1. CHF3 on a free-standing WSe2 monolayer, coverage 0.66 per nm², intact: RPBE-D3//r²SCAN+rVV10 (remark: not checked against measurements) adsorption energy (negative if bound) -0.17 eV
2. BCl3 on an a-Al2O3 surface with an OH density of 7.2 nm⁻², coverage 0.90 per nm², intact: RPBE-D3//r²SCAN+rVV10 (remark: not checked against measurements; one small patch, and a learned potential made the glass; the surface is metastable, as it has a lower form; a bond of the surface opens) adsorption energy (negative if bound) -1.48 eV
3. SiF4 on beta-Si3N4 (0001) having 6.0 OH/nm² plus 6.0 NH/nm², coverage 0.67 per nm², intact: r²SCAN+rVV10 (remark: not checked against measurements; the surface is metastable, as it has a lower form) adsorption energy (negative if bound) -0.40 eV
4. Al(CH3CH(CH2)CH3)2(Me-amd) adsorbed on Al-terminated θ-CuAl2(001), Me-amd: N,N'-dimethylacetamidinate: r²SCAN+rVV10//rev-vdW-DF2 (remark: the same calculation in rev-vdW-DF2 missed its lab check) adsorption energy (negative if bound) -2.11 eV, formation energy (against Al(s), CH4(g), NH3(g) and H2(g)) 7.53 eV